DFT results

r2SCAN predicts that Co substituting for Ni in La2Ni2Ga [P4/mbm] (1 in 12) has a ΔE_sub of 0.8 eV. r2SCAN gives Ag_{Li} in LiLa2FeO6 [R-3] (substituted fraction x = 1/4) (remark: not the ground state) a ΔE_sub of 4.5 eV. TPSS gives P substituting for In in wolframite-type InVO4 [P2/c] (1 in 4) (remark: doubtful: it includes the strain energy of another functional's geometry) a ΔE_sub of -0.4 eV. r²SCAN+SOC gives Ca_{Sc} (site 2 of 2) in YSc4In3N8 [P2/m] (substituted fraction x = 1/12) a ΔE_sub of 3.1 eV. mBEEF predicts that N_{C} in RbAgC2 [P4/mmm] (substituted fraction x = 1/16) (remark: doubtful: it includes the strain energy of another functional's geometry) has a ΔE_sub of -0.4 eV. HSE06+D3(BJ) gives Pb_{Ga} (site 2 of 2) in ordered In0.5Ga0.5Se [Pmm2] (substituted fraction x = 1/8) (remark: doubtful: it includes the strain energy of another functional's geometry) a ΔE_sub of 1.7 eV. GAM predicts that Re_{Mn} (next to 2 Co, 4 Fe and 6 Mn) in Mn2FeCo [Pmm2] (substituted fraction x = 1/16) (remark: doubtful: it includes the strain energy of another functional's geometry) has a ΔE_sub of -0.3 eV. LAK gives Br_{S} (4-fold site) in Rh3S8 [R-3] (substituted fraction x = 1/24) (remark: doubtful: it includes the strain energy of another functional's geometry) a ΔE_sub of 1.0 eV.